- ordered ZrS0.25Se1.75, sheet, isotropic in-plane strain of +1.5%: WC E_vac − E_VBM 5.83 eV
- CoNi3Si8 (Cmmm), uniaxially strained by +1.6% along [010]: GFN1-xTB (tight binding) atomic volume 14.6 A^3/atom
- ordered PbHf0.5Ti0.5O3 (R3m): SevenNet-l3i5 (machine-learned potential) atomic volume 13.7 A^3/atom
- WRu3O8 (C2/m), -1.5% biaxial strain in the (010) plane: GGA-PBEsol distance from O to its farthest first-shell neighbor 2.030 angstrom, strain perpendicular to the (010) plane 2.685 %
- ordered Ge0.2Si0.8C (R3m), using the SnSi4C5 cell parameters: GGA-PBE nearest-neighbor distance averaged over all atoms 1.949 angstrom, mean distance d_avg of the 4 nearest atoms from the Ge site 2.003 angstrom
- ordered NaCl0.8I0.2 (P4/mmm): WC (remark: doubtful) hole effective mass mh* harmonically averaged over directions 0.571 m_e
- AuCuSn2 (Pnnm), under biaxial strain of +3% in the (100) plane: PET-OMat-S (machine-learned potential) total energy per atom referenced to zero strain 15.24 meV atom⁻¹, ⟨σ∥⟩ (tension positive) 3.546 GPa
- AuBiSn2O6 (Pmm2): PBE0@PBE computed Eg (direct) 2.184 eV
- TeMoO6 (P4mm): SevenNet-l3i5 (machine-learned potential) lowest zone-centre optic mode frequency (negative when imaginary) -119.2 cm^-1
- PbBr2 (Cmce), +1% biaxial strain in the (001) plane: LDA (remark: without LO-TO splitting) ω_max(Γ) 151 cm^-1
- ordered Ba0.5Ca0.5F2 (P4/mmm): r²SCAN computed Eg (direct) 7.025 eV
- YScAlN3 (Imm2), uniaxially strained by +3.6% along [001]: PET-OMat-S (machine-learned potential) atomic volume 12.0 A^3/atom
- VSe2 (vanadium(IV) selenide) (R3m), using the NbSe2 cell parameters: LDA magnetization M 0.24 μ_B/atom
- ordered Mg0.5Cd0.5S5 (C2/m): PBE+D3(BJ) a-axis lattice constant 9.032 angstrom, unit cell dimension b 8.095 angstrom, lattice parameter c 7.629 angstrom, calculated density 2.860 g cm⁻³, nearest-neighbor distance averaged over all atoms 2.149 angstrom, lattice parameter β (conventional cell) 107.8 °
- MoTaS2Te2, sheet: GGA-PBE density of states within about 0.2 eV of the Fermi energy 0.585 states/eV per atom
- RbLuAg8Sb4 (C2/m): r²SCAN E_form -0.17 eV/atom
- In3P2As (Pmm2), +2% biaxial strain parallel to (001), zero out-of-plane strain: r²SCAN nearest-neighbor distance averaged over all atoms 2.607 angstrom, minimum first-shell distance around As 2.656 angstrom, distance from As to its farthest first-shell neighbor 2.667 angstrom
- Ba2SnTiO6 (Pmm2): rigid-ion Morse (force field) (remark: doubtful) atomic volume 13.4 A^3/atom
- Fe5Co3 (C2/m), -1.2% biaxial strain in the (001) plane: MEAM (force field) total energy per atom referenced to zero strain 3.627 meV atom⁻¹, ⟨σ∥⟩ (tension positive) -4.240 GPa
- ordered BiSbS1.5Te1.5 (Cm), under biaxial strain of -1% in the (010) plane: LDA computed Eg (direct) 0.295 eV
- Li2AgHF2 (P-3m1), under biaxial strain of -2.25% in the (0001) plane: SevenNet-l3i5 (machine-learned potential) atomic volume 10.4 A^3/atom
- DyTlVO4 (P4/nmm): PBE+U a-axis lattice constant 4.133 angstrom, lattice parameter c 12.27 angstrom
- Zn6TeSe5 (R32): GGA-PBE atomic volume 20.5 A^3/atom
- TiSiC2 (P3m1): rev-vdW-DF2 atomic volume 11.8 A^3/atom